formula & space group & system & lab value & functional & remark & result \\
\hline
(010)-oriented α-tin(II) sulfide surface & - & 8.1 Å thick & SnS (Pnma): ionisation energy = 4.71 eV (single crystal, 300 K, XPS) & revPBE & - & ionization potential 5.00 eV \\
r-BN & R3m & sheet, 2 layers & - & MS2 & doubtful & ionization potential 5.92 eV \\
(111)-oriented alpha-iron surface & - & 7.2 Å thick & - & PBEsol & - & mean nearest-neighbor separation 2.349 Å; slab thickness d between the centres of the outermost atoms 6.239 Å; shortest interatomic distance 2.323 Å \\
HfGe2SiO8 & Cmmm & neutral Ge vacancy, 24-atom cell, from the pure elements & - & SevenNet-l3i5 (machine-learned potential) & - & energy of formation 9.48 eV \\
TaSnS$_{4}$ & P2/m, #10 & free-standing 2D crystal, 1L nanosheet & - & PET-OMAD-S (machine-learned potential) & doubtful: it includes the strain energy of another functional's geometry & formation energy per atom -0.72 eV/atom \\
GaAl5N4As2 & P3m1 & neutral As vacancy (site 1 of 2), 36-atom cell, from the pure elements & - & PET-OMat-S (machine-learned potential) & - & energy of formation -0.72 eV \\
Bi & - & (11-20) film, about 12 Å thick, with Sb for the outermost Bi & - & HSEsol & doubtful: the gap is so narrow that the bands may be crossed or inverted & calculated direct gap E$_{g}$,dir 0.019 eV \\
(110)-oriented KHg$_{2}$ surface & Imma, #74 & 8.6 Å thick & - & r2SCAN & - & electron work function 2.72 eV \\